Computed values

We ran harmonic transition-state theory on r²SCAN+rVV10//rev-vdW-DF2 on the reaction Ir(C2H4)2(Cp)* → Ir(C2H4)(Cp)* + C2H4* on Ir(111) precovered with 1.9 (Cp) per nm² (1.61 nm² of surface per periodic cell) (remark: the same calculation in rev-vdW-DF2 missed its lab check on clean surfaces' barriers; the layer has a lower arrangement that the search missed; the barrier may be too high, as the path starts above the reactants' lowest state; may be too fast, as any rise to the separated fragments isn't counted) and found that its log10(k_f/s⁻¹) at 200 °C is -1.5, its log10(k_f/s⁻¹) at 300 °C is 1.0, its log10(k_f/s⁻¹) at 400 °C is 2.8 and its log10(s_r) at 300 °C, with s_r the reactive sticking coefficient without blocking by the layer is -5.9. When the bond scission of adsorbed BHF2 that gives BF2* and H* on platinum (111) is calculated with harmonic transition-state theory on r²SCAN+rVV10//rev-vdW-DF2 (remark: the same calculation in rev-vdW-DF2 missed its lab check on barriers; no saddle was found on the path), the log10(k_f/s⁻¹) at 200 °C is 13.0, the log10(k_f/s⁻¹) at 300 °C is 13.1, the log10(k_f/s⁻¹) at 400 °C is 13.1, the base-10 logarithm of the per-site reverse rate constant in s⁻¹ at 300 °C and unit coverages is 0.2 and the common logarithm of the reaction probability per molecule striking the surface from the gas at 300 °C is -0.4. We ran harmonic transition-state theory on optB88-vdW//rev-vdW-DF2 on the bond scission of adsorbed HCHO that gives HCO* and H* on rhodium (100) (remark: the same calculation in rev-vdW-DF2 missed its lab check on barriers) and found that its log10(k_f/s⁻¹) at 200 °C is 12.4, its log10(k_f/s⁻¹) at 300 °C is 12.5, its log10(k_f/s⁻¹) at 400 °C is 12.6, its base-10 logarithm of the per-site reverse rate constant in s⁻¹ at 300 °C and unit coverages is 6.6 and its common logarithm of the reaction probability per molecule striking the surface from the gas at 300 °C is 0.0. We ran harmonic transition-state theory on optB88-vdW//rev-vdW-DF2 on the dissociation of adsorbed MoO2F2 into adsorbed MoOF2 and O on Al-precovered Mo(110) (14.3 Al atoms per nm²) (1.12 nm² of surface per periodic cell) (remark: the same calculation in rev-vdW-DF2 missed its lab check on clean surfaces' barriers; an adsorbed state may be short-lived; it may split as it lands; may be too fast, as any rise to the separated fragments isn't counted) and found that its log10(k_f/s⁻¹) at 200 °C is 8.4, its log10(k_f/s⁻¹) at 300 °C is 9.2 and its log10(k_f/s⁻¹) at 400 °C is 9.7.